DFT results

r2SCAN+rVV10 run on Br8 Cd1 Li3 Tl3 (space group R-3m) finished: ΔH_f = -1.25 eV atom⁻¹